bare Co(0001), S atom (in C2H5S; bonded to C, and to 3 Co of the surface) of reacted EtSH (split into C2H5S (on Co) and H (on Co)), coverage 1.19 per nm² by r²SCAN+rVV10 (remark: other products may be lower) -> bond distance R(S–C) 1.85 Å, closest S–Co contact distance to the surface 2.18 Å, largest S(adsorbate)–Co(surface) bond distance 2.24 Å, Δz above the uppermost heavy atom of the adsorbate-free surface 1.7 Å